First-principles data

Pd8SnAs2 (space group P-1), Au substituting for Pd (13-fold site), 1 in 24
functional: vdW-DF2
remark: doubtful: it includes the strain energy of another functional's geometry
substitution energy: 0.32 eV

Pt2Se3Te (space group P2/m), free-standing 2D crystal, 1 layer
functional: DFT-HSE06
calculated band gap: 0.95 eV

InGa2AlAs4 (space group Amm2)
functional: DFT-HSE06
calculated widest band gap in the vicinity of the Fermi level: 1.236 eV
calculated E_gap (HOMO-LUMO): 1.236 eV

BaPd3Ga4 (space group P4/mmm)
functional: HSE03
B0: 69 GPa

LaCu4Ga6 (space group P-6m2), neutral Cu vacancy (9-fold site), 33-atom cell
functional: DFT-HSE06
electronic DOS in a window of about ±0.4 eV centered on the Fermi energy: 0.281 states/eV per atom

(11-20)-oriented YScPd2Ga2 surface (space group P-3m1), 6.6 Å film
functional: vdW-DF3-opt1
electronic DOS in a window of about ±0.2 eV centered on the Fermi energy: 0.966 states/eV per atom

WSTe (space group Pm), sheet, 2 layers
functional: mTASK
remark: doubtful
harmonic average of the effective mass of holes over crystal directions: 1.368 m_e

(001)-oriented Ta5W6Mo surface (space group Immm), 13.5 Å film
functional: DFT (LDA)
work function φ: 4.56 eV

La2NiAgZn (space group P21/m), Li_{Ag}, 12.5% Li
functional: DFT-PBEsol
electronic DOS in a window of about ±0.4 eV centered on the Fermi energy: 0.794 states/eV per atom

antifluorite dipotassium polonide
functional: r²SCAN+D4
remark: doubtful
harmonic average of the effective mass of holes over crystal directions: 2.279 m_e

In3GaAl2As2Sb4 (space group P1)
functional: DFT-HSE06
calculated band gap: 0.85 eV

Rb2PdI6 (rubidium hexaiodopalladate(IV)) (space group I4/m)
functional: MS2
calculated widest band gap in the vicinity of the Fermi level: 0.633 eV
calculated E_gap (HOMO-LUMO): 0.633 eV